DFT results

When the copper tin oxide Cu$_{3}$SnO$_{5}$ (space group C2/c) is calculated with r2SCAN+U (remark: the magnetic order is undecided), the largest site-resolved magnetic moment is 0.69 Bohr magnetons, the μ_0M_s is 0.00 T and the ferromagnetic stabilization energy relative to the lowest competing magnetic order is -14 meV per magnetic atom.